Computed values

non-crystalline Ga3Se7 by r2SCAN+rVV10 (remark: a learned potential made the glass; its conductivities tend to be high) -> Cahill-Pohl minimum thermal conductivity at 300 K 0.33 W/(m K), Cahill-Pohl minimum thermal conductivity at high temperature 0.34 W/(m K), longitudinal speed of sound 2.63 km/s, transverse speed of sound 1.46 km/s
amorphous La30Zr29Al24Hf17 oxide by r2SCAN+rVV10 (remark: a learned potential made the glass) -> Cahill-Pohl minimum thermal conductivity at 300 K 0.96 W/(m K), Cahill-Pohl minimum thermal conductivity at high temperature 1.1 W/(m K), longitudinal speed of sound 5.34 km/s, transverse speed of sound 2.83 km/s
amorphous Sn57In35Zn8 oxide by r2SCAN+rVV10 (remark: a learned potential made the glass) -> Cahill-Pohl minimum thermal conductivity at 300 K 0.91 W/(m K), Cahill-Pohl minimum thermal conductivity at high temperature 1.0 W/(m K), longitudinal speed of sound 5.05 km/s, transverse speed of sound 2.51 km/s
amorphous Ge3Sb2Te6 by r2SCAN+rVV10 (remark: a learned potential made the glass; its conductivities tend to be high) -> Cahill-Pohl minimum thermal conductivity at 300 K 0.26 W/(m K), Cahill-Pohl minimum thermal conductivity at high temperature 0.27 W/(m K), longitudinal speed of sound 2.36 km/s, transverse speed of sound 1.29 km/s
amorphous C38Si37H25 at 1.793 g/cm³ by r2SCAN+rVV10 (remark: a learned potential made the glass) -> Cahill-Pohl minimum thermal conductivity at 300 K 1.3 W/(m K), Cahill-Pohl minimum thermal conductivity at high temperature 1.6 W/(m K), longitudinal speed of sound 7.66 km/s, transverse speed of sound 4.74 km/s
non-crystalline In-Al-Si-Sn-O (cation ratio In:Al:Si:Sn = 68:20:6:6) by r2SCAN+rVV10 (remark: a learned potential made the glass) -> Cahill-Pohl minimum thermal conductivity at 300 K 0.95 W/(m K), Cahill-Pohl minimum thermal conductivity at high temperature 1.1 W/(m K), longitudinal speed of sound 5.23 km/s, transverse speed of sound 2.62 km/s
non-crystalline silver-antimony-selenium-sulfur (20 at.% Ag, 23 at.% Sb, 7 at.% Se and 50 at.% S) by r2SCAN+rVV10 (remark: a learned potential made the glass; its conductivities tend to be high) -> Cahill-Pohl minimum thermal conductivity at 300 K 0.38 W/(m K), Cahill-Pohl minimum thermal conductivity at high temperature 0.39 W/(m K), longitudinal speed of sound 2.93 km/s, transverse speed of sound 1.46 km/s
non-crystalline Ti-W-Si-O (cation ratio Ti:W:Si = 67:24:9) by r2SCAN+rVV10 (remark: a learned potential made the glass) -> Cahill-Pohl minimum thermal conductivity at 300 K 0.89 W/(m K), Cahill-Pohl minimum thermal conductivity at high temperature 0.99 W/(m K), longitudinal speed of sound 4.77 km/s, transverse speed of sound 2.62 km/s